{"compound": "HfSn2S5Se", "system": "sheet, +2.4% biaxial strain in its plane", "method": "GGA-PBEsol", "mean nearest-neighbour (NN) spacing [angstrom]": 2.574, "thickness t measured between outermost atomic centres [angstrom]": 3.010, "smallest first-neighbour distance of tin [angstrom]": 2.573, "longest Sn–X distance (X = first-shell neighbor) [angstrom]": 2.681}
{"compound": "C5NbTa2V2", "space_group": "No. 8", "system": "+3.6% shear strain between [100] and [010]", "method": "GGA-PBE", "mean nearest-neighbour (NN) spacing [angstrom]": 2.108, "smallest first-neighbour distance of tantalum [angstrom]": 2.102, "longest Ta–X distance (X = first-shell neighbor) [angstrom]": 2.315}